Computed values

Calculations on a-Si0.79Mg0.21O1.79 with DFT-r2SCAN (remark: a learned potential made the glass) yield an energy of formation per atom of -2.892 eV atom⁻¹.
With DFT-r2SCAN, we obtain for a-Si0.65Mg0.35O1.65 (remark: a learned potential made the glass) an energy of formation per atom of -2.91 eV atom⁻¹.
With r2SCAN+D3, we obtain for a-As0.19Te0.624S0.186 (remark: a learned potential made the glass) an energy of formation per atom of 0.0703 eV atom⁻¹.
With r2SCAN+D3, we obtain for a-Ge0.22Si0.14As0.19Te0.063S0.387 (remark: a learned potential made the glass) an energy of formation per atom of -0.230 eV atom⁻¹.
Calculations on a-Si0.71Y0.29O1.86 with DFT-r2SCAN (remark: a learned potential made the glass) yield an energy of formation per atom of -3.154 eV atom⁻¹.
With DFT-r2SCAN, we obtain for amorphous Si52Al25La23 oxynitride with 10% N (remark: a learned potential made the glass) an energy of formation per atom of -2.967 eV atom⁻¹.
With DFT-r2SCAN, we obtain for amorphous silicon tantalum scandium oxynitride (Ta/(Si+Ta+Sc) = 0.18, Sc/(Si+Ta+Sc) = 0.13, N/(N+O) = 0.09) (remark: a learned potential made the glass) an energy of formation per atom of -2.791 eV atom⁻¹.
With DFT-r2SCAN, we obtain for a-Si0.65Al0.28La0.07O1.82 (remark: a learned potential made the glass) an energy of formation per atom of -3.012 eV atom⁻¹.
With r2SCAN+D3, we obtain for a-Si0.08As0.45Te0.47 (remark: a learned potential made the glass) an energy of formation per atom of 0.0958 eV atom⁻¹.
Calculations on a-Si0.6Mg0.4O1.6 with DFT-r2SCAN (remark: a learned potential made the glass) yield an energy of formation per atom of -2.919 eV atom⁻¹.
With r2SCAN+D3, we obtain for amorphous Ge34As26Te40 (remark: a learned potential made the glass) an energy of formation per atom of 0.0815 eV atom⁻¹.
With r2SCAN+D3, we obtain for a-As0.6Se0.068S0.332 (remark: a learned potential made the glass) an energy of formation per atom of 0.0129 eV atom⁻¹.